Q: What does r2SCAN give for NaLiS (P4/nmm, No. 129)?
A: The formation energy is -1.40 eV/atom.

Task: estimate the r2SCAN result for NaTiF₅ (I2₁2₁2₁, No. 24).
Answer: density 2.32 g/cm³ and cohesive energy 4.95 eV/atom